First-principles data

gas-phase reaction HfCp(OEt)3 → HfCp(OEt)2 + OEt / a collision-limit estimate on r²SCAN-D4//PBE0-D3(BJ) (remark: not checked against measurements) / log10(k∞,max/s⁻¹) at 200 °C: -28.8 / log10(k∞,max/s⁻¹) at 300 °C: -20.2 / log10(k∞,max/s⁻¹) at 400 °C: -14.2
gas-phase reaction InCl2(OSiMe3) → InCl2 + OSiMe3 / a collision-limit estimate on ωB97M-V//PBE0-D3(BJ) (remark: not checked against measurements) / log10(k∞,max/s⁻¹) at 200 °C: -20.1 / log10(k∞,max/s⁻¹) at 300 °C: -13.2 / log10(k∞,max/s⁻¹) at 400 °C: -8.2
gas-phase reaction YCp3(SMe2) → YCp3 + Me2S / a collision-limit estimate on r²SCAN-D4//PBE0-D3(BJ) (remark: not checked against measurements) / log10(k∞,max/s⁻¹) at 200 °C: 11.1 / log10(k∞,max/s⁻¹) at 300 °C: 12.3 / log10(k∞,max/s⁻¹) at 400 °C: 13.1
gas-phase reaction GeCl3(hmds) → GeCl3 + hmds, hmds: bis(trimethylsilyl)amido / a collision-limit estimate on ωB97M(2)//PBE0-D3(BJ) (remark: not checked against measurements) / log10(k∞,max/s⁻¹) at 200 °C: -20.8 / log10(k∞,max/s⁻¹) at 300 °C: -13.5 / log10(k∞,max/s⁻¹) at 400 °C: -8.3
the gas-phase reaction GeH2(NH3) → GeH2 + NH3 / a collision-limit estimate on r²SCAN-D4//PBE0-D3(BJ) (remark: not checked against measurements) / log10(k∞,max/s⁻¹) at 200 °C: 5.2 / log10(k∞,max/s⁻¹) at 300 °C: 7.2 / log10(k∞,max/s⁻¹) at 400 °C: 8.6
gas-phase reaction SnH3(OtBu) → SnH3 + OtBu / a collision-limit estimate on PBE0-D3(BJ) (remark: not checked against measurements) / log10(k∞,max/s⁻¹) at 200 °C: -15.7 / log10(k∞,max/s⁻¹) at 300 °C: -9.8 / log10(k∞,max/s⁻¹) at 400 °C: -5.6
gas-phase reaction S(NMe2) → S + NMe2 / a collision-limit estimate on PBE0-D3(BJ) (remark: not checked against measurements) / log10(k∞,max/s⁻¹) at 200 °C: -18.1 / log10(k∞,max/s⁻¹) at 300 °C: -11.9 / log10(k∞,max/s⁻¹) at 400 °C: -7.6
gas-phase reaction Hf(MeCp)(OMe)3 → Hf(MeCp)(OMe)2 + OMe / a collision-limit estimate on CCSD(T)//PBE0-D3(BJ) (remark: not checked against measurements) / log10(k∞,max/s⁻¹) at 200 °C: -33.1 / log10(k∞,max/s⁻¹) at 300 °C: -23.9 / log10(k∞,max/s⁻¹) at 400 °C: -17.4